DFT results

Task: estimate the r2SCAN+rVV10//rev-vdW-DF2 result for the reaction Mo((CH3)3CN)2(HN(CH3)2)N* → Mo((CH3)3CN)2N* + HN(CH3)2* on Mo/N-terminated β-Mo2N(001) (remark: this method puts whole depositions too far uphill; the program warned about an electronic state).
Answer: energy of reaction with all species adsorbed separately -0.80 eV

Q: What does r2SCAN on r2SCAN+rVV10 geometries give for the reaction Si-C + NH3 → Si-NH2 + H-C of one molecule with one Si-C bond in organosilicate glass (SiCOH) with 25% of its bridges as Si-CH2-Si (Si32C16O48H32 model) (single typical site: bond length 1.87 Å, Si under attack with 2 O and 2 C neighbors, departing C with 2 H and 2 Si neighbors and angles to the bond of 109°, 110° and 111°) (remark: the same calculation in r2SCAN+rVV10 missed its lab check on reaction energies; the glass is a bond-switching model)?
A: The energy of the product minus that of the free molecule plus the empty glass is 0.28 eV.

Task: estimate the optB88-vdW//r2SCAN+rVV10 result for the reaction Ru(tmm)(CO)3 → Ru(tmm)(CO)2* + CO (Ru(tmm)(CO)3 = tricarbonyl(trimethylenemethane)ruthenium) at a full inhibitor layer of bis(dimethylamino)dimethylsilane (bound by SiMe2(NMe2)2 + H* → SiC4H12N* + C2H7N; 0.7 per nm²) on SiOCH model surface of methylated a-SiO2 (2.8 Si-CH3/nm², 1.4 OH/nm²) (1.45 nm² supercell) (remark: not checked against measurements; one patch of a glass that a learned potential made; the slab may have a lower form).
Answer: reaction energy including product desorption, relative to the separated reactants 1.12 eV

Q: What does RPBE//rev-vdW-DF2 give for the surface reaction BF_ads + H_ads → HF_ads + B_ads on Mo(110) (remark: not checked against measurements)?
A: The energy of reaction with all species adsorbed separately is 2.01 eV.

Task: estimate the optB88-vdW//rev-vdW-DF2 result for *SiF3I → *SiF3 + *I on NiSi2(111) (Si-terminated) (remark: not checked against measurements).
Answer: energy of reaction with all species adsorbed separately -1.04 eV

Q: What does RPBE//rev-vdW-DF2 give for the reaction SiCl3* → SiCl2* + Cl* on Cu(111) (remark: not checked against measurements)?
A: The energy of reaction with all species adsorbed separately is 0.06 eV.

Q: What does rev-vdW-DF2 give for the elementary step CH2NH* + * → CH2* + NH* on Ru(10-11) (remark: not checked against measurements)?
A: The energy of reaction with all species adsorbed separately is -0.74 eV.

Task: estimate the optB88-vdW//rev-vdW-DF2 result for CH2NH(ads) → CHNH(ads) + H(ads) on the Ir(111) surface (remark: not checked against measurements).
Answer: energy of reaction with all species adsorbed separately -0.18 eV

Task: estimate the optB88-vdW//rev-vdW-DF2 result for the reaction cod* → cyclo[CH2CH2CHCHCH2CHCHCH]* + H* on Si-terminated PtSi(011) (axes b < a < c) (cod: 1,5-cyclooctadiene) (remark: not checked against measurements; the surface itself rearranges).
Answer: energy of reaction with all species adsorbed separately -0.38 eV

Q: What does RPBE//rev-vdW-DF2 give for the reaction CH3NH* → CH3* + NH* on Si-terminated tetragonal WSi2(112) (remark: not checked against measurements)?
A: The energy of reaction with all species adsorbed separately is -0.61 eV.

Q: What does RPBE//r2SCAN+rVV10 give for the reaction H* + H* → H2(g) (recombinative desorption) at neighbouring atoms of two dimers in one row (Si-H and Ge-H) on Si(001)-(2×1)-H surface (2.36 nm² surface cell) (remark: not checked against measurements)?
A: The reaction energy to the separated products is 1.74 eV, the reaction energy to the adsorbed products, before desorption is 1.76 eV and the energy of desorption of the gaseous product is -0.02 eV.

Task: estimate the r2SCAN+rVV10//rev-vdW-DF2 result for the reaction CH2OH* → CHOH* + H* on Si-terminated C49-TiSi2(021) (axes a < c < b) (remark: not checked against measurements).
Answer: energy of reaction with all species adsorbed separately 0.65 eV

Task: estimate the optB88-vdW//rev-vdW-DF2 result for the reaction CH2NCCH* → CHCNCH* + H* on Al/Co-terminated CoAl(110) (remark: not checked against measurements).
Answer: energy of reaction with all species adsorbed separately -0.48 eV

Task: estimate the ωB97M-V//r2SCAN+rVV10 result for the reaction H* + H* → H2(g) (recombinative desorption) at two neighbouring top atoms (B-H and Ga-H) on GaN(0001) surface with hydrogen adatoms (3/4 ML H, 1.05 nm² supercell) (remark: not checked against measurements).
Answer: reaction energy to the separated products 1.81 eV, reaction energy to the adsorbed products, before desorption 1.67 eV and energy of desorption of the gaseous product 0.14 eV

Task: estimate the rev-vdW-DF2//r2SCAN+rVV10 result for the reaction Cl* + H* → HCl(g) (recombinative desorption) at the two atoms of one dimer (Si-Cl and Si-H) on otherwise clean silicon(001)-2×1, strained by +3.0% in-plane (2.51 nm² surface cell) (remark: not checked against measurements; a bare dimer is flat rather than buckled in some state; on this stretched face a flat dimer may be lower).
Answer: reaction energy to the separated products 2.79 eV

Task: estimate the RPBE//rev-vdW-DF2 result for TiF* + H* → Ti* + HF* on Al3Ti (110), Al-terminated surface (remark: this method puts whole depositions too far uphill).
Answer: energy of reaction with all species adsorbed separately 2.14 eV

Q: What does optB88-vdW//r2SCAN+rVV10 give for the reaction O-H* + Ru(EtCp)2 → O-Ru(EtCp)* + EtCpH (Ru(EtCp)2 = bis(ethylcyclopentadienyl)ruthenium) at a full inhibitor layer of acetylacetone (enol) (bound by Hacac + OH* → C5H7O2* + H2O; 3.3 per nm²) on a-HfO2 with a surface OH coverage of 6.7 per nm² (1.19 nm² supercell) (remark: not checked against measurements; a surface atom is drawn up, over an unknown barrier; one patch of a glass that a learned potential made)?
A: The reaction energy before product desorption, relative to the separated reactants is 2.47 eV and the reaction energy including product desorption, relative to the separated reactants is 3.54 eV.

Task: estimate the RPBE//rev-vdW-DF2 result for the reaction tmeda* → CH3N(CH3)CH2CHN(CH3)CH3* + H* on Ni/Si-terminated NiSi(010) (axes b < a < c) (tmeda: tetramethylethylenediamine) (remark: not checked against measurements).
Answer: energy of reaction with all species adsorbed separately -0.55 eV

Q: What does rev-vdW-DF2 give for CH2C(CH2)NH* -> CH2C(CH2)N* + H* on δ-Ni2Si(100) with Ni termination, in the b < a < c setting (remark: not checked against measurements)?
A: The energy of reaction with all species adsorbed separately is 0.15 eV.

Task: estimate the optB88-vdW//rev-vdW-DF2 result for RhF6(ads) → RhF5(ads) + F(ads) on Si-terminated RhSi(011) (MnP type, axes b < a < c) (remark: this method puts whole depositions too far uphill).
Answer: energy of reaction with all species adsorbed separately -2.75 eV

Task: estimate the optB88-vdW//rev-vdW-DF2 result for the reaction Ti(NH)I2* + H* → Ti(NH)I* + HI* on the N/Ti-terminated TiN(100) surface (remark: this method puts whole depositions too far uphill).
Answer: energy of reaction with all species adsorbed separately 2.15 eV

Task: estimate the optB88-vdW//rev-vdW-DF2 result for the reaction AlH2(N(CH3)3)* → AlH(N(CH3)3)* + H* on Al-terminated RuAl(100) (remark: this method puts whole depositions too far uphill).
Answer: energy of reaction with all species adsorbed separately 0.62 eV

Task: estimate the PBE0-D3(BJ) on r2SCAN+rVV10 geometries result for the reaction Hf-N + H2O → Hf-OH + H-N of one molecule with one Hf-N bond in glassy Hf2Si2O5N2 (averaged over 3 representative bonds) (remark: the same calculation in r2SCAN+rVV10 missed its lab check on reaction energies; a learned potential made the glass; the search is unsure in glasses with a metal; many such bonds gave no path; at some sites the attacked bond doesn't fully break).
Answer: energy of the product minus that of the free molecule plus the empty glass 0.33 eV

Q: What does optB88-vdW//r2SCAN+rVV10 give for the reaction SiH2(NEt2)2 → SiH(NEt2)2* + H* (SiH2(NEt2)2 = bis(diethylamino)silane) at a full inhibitor layer of butanethiol (bound by BuSH → C4H9* + S* + ½ H2; 2.7 per nm²) on bare W(110) surface (1.48 nm² supercell) (remark: not checked against measurements; the inhibitors move aside, over an unknown barrier)?
A: The reaction energy before product desorption, relative to the separated reactants is -0.96 eV.